Simulation summary

formula & system & method & remark & result \\
\hline
hfac ligand transfer from SiH3OC(CF3)(CHC(CF3)(O))* to the Cu(111) surface to give SiH3* & hfac: hexafluoroacetylacetonate & harmonic transition-state theory on RPBE//rev-vdW-DF2 & it probably has a faster way to split & log10 kb (s⁻¹ per site, unit coverages) at 300 °C 6.1; log10 of the reactive sticking probability at 300 °C -18.1 \\
the reaction RhF6* + Al* → RhF5* + AlF* on Rh(111) & - & harmonic transition-state theory on RPBE//rev-vdW-DF2 & the barrier may be too low, as DFT didn't follow the whole path & log10 kb (s⁻¹ per site, unit coverages) at 300 °C -18.0 \\
reaction Mo(cyclo[C(CHCH3)CHCHCHCHCH])(PhEt)* → Mo(PhEt)* + cyclo[C(CHCH3)CHCHCHCHCH]* on Mo(321) & PhEt: ethylbenzene & harmonic transition-state theory on optB88-vdW//rev-vdW-DF2 & the same calculation in rev-vdW-DF2 missed its lab check on barriers; only an estimate, as no saddle converged & log10 kb (s⁻¹ per site, unit coverages) at 300 °C -7.5 \\
surface reaction CNH2(ads) → NH2(ads) + C(ads) on Ru/Si-terminated, CsCl-structured RuSi(110) & - & harmonic transition-state theory on RPBE//rev-vdW-DF2 & the surface itself rearranges; a lower minimum than the products' lies just after the saddle & log10 kb (s⁻¹ per site, unit coverages) at 300 °C 6.5 \\
reaction Ru(PhEt)(chd)* + O* → Ru(chd)* + cyclo[C(CH2CH3)CH(O)CHCHCHCH]* on Ru(10-15) & PhEt: ethylbenzene, chd: 1,3-cyclohexadiene & harmonic transition-state theory on r2SCAN+rVV10//rev-vdW-DF2 & the same calculation in rev-vdW-DF2 missed its lab check on barriers; the saddle is only one stage's, and another may be higher; the barrier may be far too high, as the path may not begin at the reactant's lowest pose; the path may not begin at the reactant's pose; DFT didn't follow the whole path & log10 kb (s⁻¹ per site, unit coverages) at 300 °C -4.7 \\
the reaction SiI3N(C(CH3)(NCH(CH3)2))(CH(CH3)2)* → iPr-amd* + SiI3* on Si-terminated NiSi2(111) & iPr-amd: N,N'-diisopropylacetamidinate & harmonic transition-state theory on optB88-vdW//rev-vdW-DF2 & the same calculation in rev-vdW-DF2 missed its lab check on barriers & log10 kb (s⁻¹ per site, unit coverages) at 300 °C -15.9; log10 of the reactive sticking probability at 300 °C -15.2 \\
reaction of adsorbed Ta(CH3CH(CH2)CH3)F4 with adsorbed H to give adsorbed TaF4 and CH3CH(CH3)CH3 on Al-terminated Al3Ta(110) & - & harmonic transition-state theory on optB88-vdW//rev-vdW-DF2 & the same calculation in rev-vdW-DF2 missed its lab check on barriers & log10 kb (s⁻¹ per site, unit coverages) at 300 °C 2.4 \\
reaction Mo((CH3)3CN)* → Mo* + (CH3)3CN* on Mo/N-terminated β-Mo2N(001) & - & harmonic transition-state theory on optB88-vdW//rev-vdW-DF2 & the same calculation in rev-vdW-DF2 missed its lab check on barriers; the barrier may be too low, as DFT didn't follow the whole path & log10 kb (s⁻¹ per site, unit coverages) at 300 °C 6.9 \\
the reaction MoCp2* → Mo(Cp)* + (Cp)* on Si-terminated tetragonal MoSi2(112) & - & harmonic transition-state theory on optB88-vdW//rev-vdW-DF2 & the same calculation in rev-vdW-DF2 missed its lab check on barriers; the surface itself rearranges; the saddle is mainly another motion than the bond's breaking & log10 kb (s⁻¹ per site, unit coverages) at 300 °C -4.2 \\
step Ti(CH3)F3* + H* → TiF3* + CH4* on the Al-terminated γ-TiAl(110) surface & - & harmonic transition-state theory on RPBE//rev-vdW-DF2 & may include the slab's own magnetism; a much lower path may exist & log10 kb (s⁻¹ per site, unit coverages) at 300 °C 1.7 \\
the reaction AlHI2* → AlI2* + H* on Al/Ir-terminated IrAl(110) & - & harmonic transition-state theory on rev-vdW-DF2 & this method missed its lab check on barriers & log10 kb (s⁻¹ per site, unit coverages) at 300 °C 10.7; log10 of the reactive sticking probability at 300 °C 0.0 \\
reaction Ti(cyclo[CCHCHCHCH])Cl3* → TiCl3* + cyclo[CCHCHCHCH]* on Si-terminated TiSi(210) (axes b < c < a) & - & harmonic transition-state theory on RPBE//rev-vdW-DF2 & - & log10 kb (s⁻¹ per site, unit coverages) at 300 °C 10.0 \\